Computed values

Within PBE+rVV10L, Cu$_2$Sb (space group P4/nmm) (biaxially strained by +1.5% in the (001) plane, cell otherwise fixed) is found to have an electronic density of states near the Fermi level (within about 0.2 eV) of 0.327 states/eV per atom.
CoNiAl$_2$ (space group P4/mmm) was studied in PET-OMat-S (machine-learned potential), where its V/N equals 12 Å3/atom.
LaAl$_3$O$_6$ (space group R3) was studied in DFT-PBE, where its C$_{33}$ equals 331.8 GPa, its C$_{44}$ equals 75.41 GPa, its ν$_{VRH}$ equals 0.273, its polycrystalline longitudinal sound velocity equals 7.796 km/s, its v$_t$ (polycrystal) equals 4.358 km/s and its Θ$_D$ (elastic) equals 663.2 K.
Cd2ZnSeTe2 (space group P3m1) (+1.5% biaxial strain in the (0001) plane) was studied in HSE06@PBE, where its calculated E$_{gap}$ equals 1.2 eV.
Within CHGNet 0.3.0 (machine-learned potential), TaW$_3$Mo$_2$ (space group Cm) is found to have a V/N of 16 Å3/atom.
hexagonal BN (-1.2% isotropic strain within the (0001) plane) was studied in DFT (LDA), where its strain energy equals 9.172 meV atom⁻¹ and its ⟨σ$_∥$⟩ (tension positive) equals -14.40 GPa.
Ga3AlN4 (space group Amm2) was studied in GFN1-xTB (tight binding), where its V/N equals 13 Å3/atom.
Within PBE+U, NaAlV3O8 (space group Cm) is found to have a magnetic moment per atom of 0.2 μ_B/atom.